Computed values

Q: What does DFT-PBEsol give for the neutral point defect S_Mo in cubic Rb4MoS4 in P-43m (36-atom cell)?
A: The mean outward shift of the defect site's first shell of neighbours is 0.600 Å and the largest shift of a host atom is 0.884 Å.